Compound	Case	Method	Remark	Result
α-quartz SiO2(0001) with a silanol number of 9.7 OH/nm² (all geminal)	etch step (*O)SiF3 + MeOH(g) → *OH + SiF3(OCH3)(g) (MeOH breaking the last Si-O back bond; once the site has reacted with 1 HF), simulation box with 1.44 nm² in-plane area	HSE06-D3(BJ)//r2SCAN+rVV10 with a CCSD(T) cluster correction	not checked against measurements; a better way to the gas may need less	E_des of the gaseous product 0.32 eV
amorphous InGaZnO4 of low density (5.53 g/cm³)	metal atom (of those within 4 Å) whose 1s level changes most at interstitial H (charge +1)	HSE06 on r2SCAN geometries	such values missed their lab check; a learned potential made the glass; some sites aren't minima in HSE06; some sites include a lasting rearrangement of the glass	mean absolute ⁶⁷Zn NQCC (C_Q) across 11 sites where that atom is Zn 27.8 MHz; min abs(C_Q) of ⁶⁷Zn over 11 sites where the atom is Zn 10.9 MHz; largest absolute ⁶⁷Zn quadrupole coupling constant C_Q among 11 sites occupied by Zn 56.2 MHz; 1σ variation over 11 Zn sites in the unsigned ⁶⁷Zn NMR quadrupolar coupling C_Q 12.3 MHz
Fe(acac)3 on an unpassivated Cu(111) surface	molecular adsorption, coverage 0.67 nm⁻²	vdW-DF2	the same calculation in r2SCAN+rVV10 missed its lab check; partly dissociated, with a bond stretched by over 18%	binding energy to the surface (negative if bound) -1.20 eV
RhF6* on Al/Rh-terminated RhAl(110)	-	rev-vdW-DF2	some starts fell apart, so it may be short-lived	ΔE_ZPE,ads -0.04 eV; q_Bader(ads) -2.17 e; Δφ on adsorption at 1.01 nm² per adsorbate 2.17 eV; highest-frequency harmonic mode of the adsorbate 622 cm^-1
bare molybdenum(110)	reaction Hf(NEtMe)4 → C12H31HfN4* + H* (by C-H scission; Hf(NEtMe)4 = tetrakis(ethylmethylamido)hafnium), 1.12 nm² of surface per supercell	r2SCAN+rVV10	this method missed its lab check on barriers; crowded by its periodic images	ΔE‡ (from the adsorbed state) 0.49 eV; energy of the transition state with respect to the separated reactants -3.14 eV
the aqueous reaction HF + In(OH)2(NH2)(H2O) → NH3 + InF(OH)2(H2O)	undissociated molecules at 1 mol/L in pure water, no explicit solvent	DLPNO-CCSD(T)/CBS//B3LYP-D4 plus ωB97M-V/SMD solvation	checked against only a few measurements; the continuum hydrates HF too weakly	ΔG_rxn at 25 °C -4.7 kJ mol⁻¹
monoclinic HfO2	P-on-Hf substitution (P_Hf), ground-state configuration in each charge state	HSE06	not checked against measurements	charge-state transition level (-/+) referenced to the VBM 3.19 eV; pressure coefficient of the (+1/-1) transition level relative to the valence band maximum 6 meV/GPa; pressure derivative of the (+1/-1) level depth below the conduction-band minimum -6 meV/GPa
gaseous Al(NEtMe2)	name: (ethyldimethylamine)aluminium	ωB97M-V without VV10//ωB97X-D3(BJ)	not checked against measurements	mean static electronic polarisability 21.6 Å3
clean a-Al2O3 surface	tetrakis(ethylmethylamido)hafnium adsorbed, cell footprint 1.11 nm², gas pressure set to 10 Pa	transition-state theory on r2SCAN+rVV10	crowded by its periodic images; includes a rearrangement of the surface; one patch of a glass that a learned potential made	base-10 logarithm of the equilibrium fractional coverage of the intact adsorbate at 250 °C, without reactions 0.0
Si(100)-2×1 fully terminated by H–Si–Si–H dimers	reaction Si-H* + SiH3(NSi2H6) → Si-SiH3* + disilazane (ligand exchange on a hydrogen-ended surface), simulation box cross-sectional area: 1.18 nm2	transition-state theory on HSE06-D3(BJ)//r2SCAN+rVV10 with a ωB97M-V cluster correction	not checked against measurements	log10 reaction rate (s⁻¹ per free site, from the gas, 1 Torr, 100 °C) -17.5; log10 reaction rate (s⁻¹ per free site, from the gas, 1 Torr, 200 °C) -13.8; log10 reaction rate (s⁻¹ per free site, from the gas, 1 Torr, 300 °C) -11.3; log10 reaction rate (s⁻¹ per free site, from the gas, 1 Torr, 400 °C) -9.6; log10 of the rate constant (s⁻¹) for reaction from the adsorbed state at 100 °C -12.7; log10 of the rate constant (s⁻¹) for reaction from the adsorbed state at 200 °C -7.5
a single Co adatom on Ru(0001) with a quarter monolayer of C	-	r2SCAN+rVV10	this method missed its lab check on metal adatoms; the added element's arrangement is assumed	adsorption energy relative to the free atom (negative = bound) -4.022 eV